Benchmark for Ba3Ti2MnO9 (P63/mmc)

### Lattice constant c
| source | value | notes |
|---|---|---|
| PBE+U | 13.95 Å | calculated |
| experiment | 14.1 Å | hexagonal BaTiO3 type |

### Lattice constant a
| source | value | notes |
|---|---|---|
| PBE+U | 5.734 Å | calculated |
| experiment | 5.74 Å | hexagonal BaTiO3 type |